Computed values

Task: estimate the HSE06 on r2SCAN geometries result for an O atom (bonded to 2 In and 1 Ga at 1.91 to 2.07 Å) in amorphous InGaZnO4 (non-defective cell, melt-quench realization 5) (remark: such values missed their lab check; a learned potential made the glass).
Answer: C_Q(¹⁷O) 6.32 MHz